Simulation summary

Task: estimate the DFT-PBEsol result for NaAgAlBS4 in C2.
Answer: average bond length from Na to its 4 closest atoms 2.598 Å

Q: What does DFT-HSE06 give for ordered Cs0.4Na0.6Br in C2/m?
A: The average bond length from Na to its 4 closest atoms is 2.973 Å.